DFT results

Crystal  Functional  Remark  Energy of a form that breaks surface bonds, relative to the lowest intact form [eV]
Ti_5 cluster on α-cristobalite SiO2(101) with 4.9 single silanols per nm²  r2SCAN+rVV10  this method missed its lab check; reactions weren't searched for, so a lower one may exist  -8.58